a-SiO₂ after densification, one H2O molecule, at one cell's bottleneck, in a ring of 10 Si and 10 O atoms, centred 1.91 Å from the nearest atom of the undisturbed glass, closest contact H to O 1.69 Å | r2SCAN on r2SCAN+rVV10 geometries (remark: not checked against measurements; the glass is a bond-switching model) | overall permeation barrier along the optimal minimum-energy path (MEP) through the glass, referenced to the isolated gas species 0.73 eV | percolation barrier for diffusion through the glass, measured from the deepest site 1.13 eV
Si₂₇C₁₈O₄₅H₅₄ model of organosilicate glass (SiCOH) with a methyl-to-silicon ratio of 2:3, one CO2 molecule, at one cell's bottleneck, centred 1.94 Å from the nearest atom of the undisturbed glass, closest contact O to H 2.41 Å | PBE0-D3(BJ) on r2SCAN+rVV10 geometries (remark: not checked against measurements; the glass is a bond-switching model; what the saddle joins is unconfirmed; the top is approximate, as no saddle converged) | overall permeation barrier along the optimal minimum-energy path (MEP) through the glass, referenced to the isolated gas species -0.15 eV | percolation barrier for diffusion through the glass, measured from the deepest site 0.15 eV